| formula | space group | case | theory | result | experiment |
|---|---|---|---|---|---|
| Rb2Na2STe | #99 | - | DFT (PBEsol) | lowest optical-branch frequency at the BZ center (negative for an imaginary mode) 49.06 cm-1; average ε∞ 4.061; κl,avg (300 K) 0.840 W m⁻¹ K⁻¹; in-plane (⊥ c) lattice thermal conductivity at 300 K 0.926 W m⁻¹ K⁻¹; c-axis lattice thermal conductivity at 300 K 0.667 W m⁻¹ K⁻¹; average lattice thermal conductivity of the isotopically pure crystal at 300 K 0.842 W m⁻¹ K⁻¹ | - |
| ZrPd | #129 | - | HSE06 hybrid DFT | compression modulus 132 GPa | - |
| cubic Mg2Si | - | at 1.5 gigapascals | DFT (PBEsol) | lowest optical-branch frequency at the BZ center (negative for an imaginary mode) 269.8 cm-1 | - |
| MgSiO3 post-perovskite | #63 | uniaxial [010] strain of +1% | HSE06 hybrid DFT | theoretical electronic band gap 6.93 eV | unstrained MgSiO3 (enstatite, Pbca): band gap 8.8 eV (300 K, normal-incidence specular reflectance) |